{"compound": "Cr₈Fe₂NiCuS₁₆", "space_group": "R3m, rhombohedral", "method": "DFT (r2SCAN)", "N_v at 300 K [cm^-3]": 4.8e+20, "valence-band separation E_v1 − E_v2 within the VBM spin channel [eV]": 0.01, "energy separation between the spin-up and spin-down valence-band maxima [eV]": 0.12}
{"compound": "Zn₂Ag₂F₇", "space_group": "P-1, triclinic", "method": "DFT (r2SCAN)", "N_v at 300 K [cm^-3]": 2.4e+20, "valence-band separation E_v1 − E_v2 within the VBM spin channel [eV]": 0.51, "energy separation between the spin-up and spin-down valence-band maxima [eV]": 0.38}
{"compound": "PuH2Cl8", "space_group": "P-1", "method": "r2SCAN+rVV10", "N_v at 300 K [cm^-3]": 1.4e+20, "valence-band separation E_v1 − E_v2 within the VBM spin channel [eV]": 0.10, "energy separation between the spin-up and spin-down valence-band maxima [eV]": 0.27}
{"compound": "PuLiBr₃", "space_group": "P2₁/m, monoclinic", "method": "r2SCAN+rVV10", "N_v at 300 K [cm^-3]": 1e+20, "valence-band separation E_v1 − E_v2 within the VBM spin channel [eV]": 0.02}
{"compound": "Pa₂AcCeO₈", "space_group": "I-4m2, tetragonal", "method": "DFT (r2SCAN)", "N_v at 300 K [cm^-3]": 1e+21, "valence-band separation E_v1 − E_v2 within the VBM spin channel [eV]": 2.97}
{"compound": "ScGdBa₃S₆", "space_group": "R-3c, rhombohedral", "method": "r2SCAN+rVV10", "N_v at 300 K [cm^-3]": 8e+19, "valence-band separation E_v1 − E_v2 within the VBM spin channel [eV]": 0.00, "energy separation between the spin-up and spin-down valence-band maxima [eV]": 0.06}
{"compound": "UNaRb₂Cl₈", "space_group": "P2/m, monoclinic", "method": "r2SCAN+U", "N_v at 300 K [cm^-3]": 1.3e+21, "valence-band separation E_v1 − E_v2 within the VBM spin channel [eV]": 0.06, "energy separation between the spin-up and spin-down valence-band maxima [eV]": 0.00}
{"compound": "V₅Ca₃O₁₂", "space_group": "C2/c, monoclinic", "method": "r2SCAN+U", "N_v at 300 K [cm^-3]": 2.1e+20, "valence-band separation E_v1 − E_v2 within the VBM spin channel [eV]": 0.00, "energy separation between the spin-up and spin-down valence-band maxima [eV]": 2.92}
{"compound": "Np₃LaNa₄Se₈", "space_group": "R-3m, rhombohedral", "method": "r2SCAN+rVV10", "N_v at 300 K [cm^-3]": 8.1e+19, "valence-band separation E_v1 − E_v2 within the VBM spin channel [eV]": 0.00, "energy separation between the spin-up and spin-down valence-band maxima [eV]": 1.66}
{"compound": "RhNiF₆", "space_group": "P312, trigonal", "method": "r2SCAN+U", "N_v at 300 K [cm^-3]": 5.7e+20, "valence-band separation E_v1 − E_v2 within the VBM spin channel [eV]": 0.00, "energy separation between the spin-up and spin-down valence-band maxima [eV]": 0.17}
{"compound": "Mn₃Li₂SbO₈", "space_group": "C2/m, monoclinic", "method": "r2SCAN+U", "N_v at 300 K [cm^-3]": 8.2e+19, "valence-band separation E_v1 − E_v2 within the VBM spin channel [eV]": 0.15, "energy separation between the spin-up and spin-down valence-band maxima [eV]": 0.30}
{"compound": "Cr₂Al₁₆Y₇Ca₅Si₂O₄₈", "space_group": "P1, triclinic", "method": "r2SCAN+U", "N_v at 300 K [cm^-3]": 4e+20, "valence-band separation E_v1 − E_v2 within the VBM spin channel [eV]": 0.10, "energy separation between the spin-up and spin-down valence-band maxima [eV]": 0.40}
{"compound": "ZnCrTiP₃O₁₂", "space_group": "R3c, rhombohedral", "method": "r2SCAN+U", "N_v at 300 K [cm^-3]": 5e+20, "valence-band separation E_v1 − E_v2 within the VBM spin channel [eV]": 0.00, "energy separation between the spin-up and spin-down valence-band maxima [eV]": 0.75}
{"compound": "V₂ZnCuO₇", "space_group": "C2, monoclinic", "method": "DFT (r2SCAN)", "N_v at 300 K [cm^-3]": 6.2e+20, "valence-band separation E_v1 − E_v2 within the VBM spin channel [eV]": 0.01, "energy separation between the spin-up and spin-down valence-band maxima [eV]": 0.09}
{"compound": "OsMg₂EuH₈", "space_group": "P-3m1, trigonal", "method": "DFT (r2SCAN)", "N_v at 300 K [cm^-3]": 5.7e+19, "valence-band separation E_v1 − E_v2 within the VBM spin channel [eV]": 0.12, "energy separation between the spin-up and spin-down valence-band maxima [eV]": 2.85}
{"compound": "Cs3YNp2Se6", "space_group": "C2/m", "method": "r2SCAN+rVV10", "N_v at 300 K [cm^-3]": 3e+19, "valence-band separation E_v1 − E_v2 within the VBM spin channel [eV]": 0.09, "energy separation between the spin-up and spin-down valence-band maxima [eV]": 1.59}
{"compound": "AmFr₂O₂F₄", "space_group": "C2/m, monoclinic", "method": "DFT (r2SCAN)", "N_v at 300 K [cm^-3]": 1.3e+21, "valence-band separation E_v1 − E_v2 within the VBM spin channel [eV]": 0.09, "energy separation between the spin-up and spin-down valence-band maxima [eV]": 0.56}
{"compound": "Np₃PtK₂O₁₂", "space_group": "R-3m, rhombohedral", "method": "DFT (r2SCAN)", "N_v at 300 K [cm^-3]": 5.2e+19, "valence-band separation E_v1 − E_v2 within the VBM spin channel [eV]": 0.05, "energy separation between the spin-up and spin-down valence-band maxima [eV]": 0.02}
{"compound": "RbGdMo₂O₈ (rubidium gadolinium bis(molybdate))", "space_group": "P-3m1, trigonal", "method": "DFT (r2SCAN)", "N_v at 300 K [cm^-3]": 1.2e+21, "valence-band separation E_v1 − E_v2 within the VBM spin channel [eV]": 0.00, "energy separation between the spin-up and spin-down valence-band maxima [eV]": 0.00}
{"compound": "NbCrGaO₆", "space_group": "P4₂nm, tetragonal", "method": "r2SCAN+U", "N_v at 300 K [cm^-3]": 8.9e+19, "valence-band separation E_v1 − E_v2 within the VBM spin channel [eV]": 0.00, "energy separation between the spin-up and spin-down valence-band maxima [eV]": 0.25}
{"compound": "C₁₈H₂₄CuN₂O₁₆S₂", "space_group": "P-1, triclinic", "method": "r2SCAN+rVV10", "N_v at 300 K [cm^-3]": 3.8e+20, "valence-band separation E_v1 − E_v2 within the VBM spin channel [eV]": 0.84, "energy separation between the spin-up and spin-down valence-band maxima [eV]": 0.43}
{"compound": "KTcS₂O₈", "space_group": "R-3, rhombohedral", "method": "DFT (r2SCAN)", "N_v at 300 K [cm^-3]": 6.7e+20, "energy separation between the spin-up and spin-down valence-band maxima [eV]": 0.78}
{"compound": "ULaK₂Te₄", "space_group": "P2/m, monoclinic", "method": "r2SCAN+rVV10", "N_v at 300 K [cm^-3]": 1.5e+20, "valence-band separation E_v1 − E_v2 within the VBM spin channel [eV]": 0.04, "energy separation between the spin-up and spin-down valence-band maxima [eV]": 1.49}
{"compound": "FeMnRb₂Cl₆", "space_group": "Immm, orthorhombic", "method": "r2SCAN+U+rVV10", "N_v at 300 K [cm^-3]": 1.3e+20, "valence-band separation E_v1 − E_v2 within the VBM spin channel [eV]": 0.62, "energy separation between the spin-up and spin-down valence-band maxima [eV]": 0.97}